First-principles data

- klockmannite copper(II) selenide (P6₃/mmc, hexagonal): r²SCAN a-axis length 3.987 Å, unit cell dimension c 17.34 Å, calculated density 5.947 g/cm^3, mean NN distance 2.365 Å, shortest interatomic distance involving Cu 2.302 Å [experiment: a = 3.976, c = 17.243 Å (B18), density = 6.122 g/cm³ (klockmannite, 298 K, X-ray density)]